Gd2Pd6In (P-3m1), +1.5% uniaxial strain along [0001], other dimensions held / PBEsol (remark: doubtful) / DOS near EF (about ±0.2 eV): 0.383 states/eV per atom
GaZnMn4N2 (#187) / LDA / DOS near EF (about ±0.2 eV): 0.742 states/eV per atom / spin polarisation of the electronic states near the Fermi level: -12.48 % / largest local magnetic moment (spin contribution): 2.688 μB
In4ScY3 (#229) / r2SCAN-L / DOS near EF (about ±0.2 eV): 0.533 states/eV per atom
Ga4Ta2Sc (#139), ε_biax = -0.75% in the (001) plane / mBEEF / DOS near EF (about ±0.2 eV): 0.363 states/eV per atom
Ru5AgCo4 (#123) / PBEsol / DOS near EF (about ±0.2 eV): 1.299 states/eV per atom / spin polarisation of the electronic states near the Fermi level: 1.22 % / GH: 131.1 GPa / isotropic Young's modulus in the Voigt–Reuss–Hill (VRH) scheme: 337.7 GPa / c11: 458.9 GPa / c12: 143.2 GPa
In3AlP4 (R-3m) / HSE06 (remark: doubtful) / DOS near EF (about ±0.2 eV): 0.339 states/eV per atom
TiTaRu3Al3 (Pmm2) / vdW-DF2 / DOS near EF (about ±0.2 eV): 0.680 states/eV per atom
NiMoNb2Ti2 (#99), ε_biax = -1.5% in the (110) plane / PBEsol / DOS near EF (about ±0.2 eV): 1.066 states/eV per atom / strain-induced change in total energy: 3.657 meV per atom / half-trace of the in-plane stress tensor (compression negative): -2.687 GPa
ZrNb3Co (R3m) / HSE06 / DOS near EF (about ±0.2 eV): 0.522 states/eV per atom
Nb2W2CN (#156) / HSE06 / DOS near EF (about ±0.2 eV): 0.366 states/eV per atom
MoTa4Zr (#38), ε_biax = -3% in the (010) plane / r²SCAN / DOS near EF (about ±0.2 eV): 1.255 states/eV per atom / strain-induced change in total energy: 23.64 meV per atom / half-trace of the in-plane stress tensor (compression negative): -7.086 GPa
Y3Co (Cmcm) / N12 / DOS near EF (about ±0.2 eV): 1.399 states/eV per atom
Sn3RuSr (#107), same cell size and shape as SrNiSn3 / PBEsol / DOS near EF (about ±0.2 eV): 0.665 states/eV per atom
Hf2NbTe3SSe2 (#8) / optB88-vdW / DOS near EF (about ±0.2 eV): 0.478 states/eV per atom
Pd5Rh4 (#139) / PBEsol / DOS near EF (about ±0.2 eV): 1.938 states/eV per atom
Ta2Si (#139) / r²SCAN / DOS near EF (about ±0.2 eV): 0.458 states/eV per atom / average vF: 5.630 10⁵ m/s / GH: 100.3 GPa / isotropic Young's modulus in the Voigt–Reuss–Hill (VRH) scheme: 258.7 GPa / c11: 312.2 GPa / c12: 153.9 GPa